Calculated properties

## interstitial Pd inside the layer in free-standing monolayer 2H-MoSe2
r2SCAN+rVV10 results
most stable charge state for EF at midgap: 0.00 e

## Mg_Se defect in a free-standing 2H-WSe2 monolayer
dielectric-dependent range-separated hybrid r2SCAN results
most stable charge state for EF at midgap: 0.00 e
stable charge state, max.: 1 e
q_min (stable charge states): -1 e

## substitutional Sb on the Bi site in freestanding BiOCl monolayer
r2SCAN+rVV10 results
most stable charge state for EF at midgap: 0.00 e

## Al_Sn in a puckered SnSe single layer without substrate
rev-vdW-DF2 results
remark: a further charge may be stable
most stable charge state for EF at midgap: 1 e